Calculated properties

When Be on In's site in bixbyite In2O3 in Ia-3 (charge 0, spin 1/2, on the In site with 6 O at a mean 2.19 Å, about C1 symmetry, nucleus: In with 6 O at 2.09 to 2.21 Å, 2.18 Å from the atom with the most spin) is calculated with r²SCAN on HSE06 geometries (remark: a lower, rearranged state exists), the ¹¹⁵In nuclear quadrupole coupling constant is -158 MHz and the Voronoi spin population of the atom is -0.009 electrons.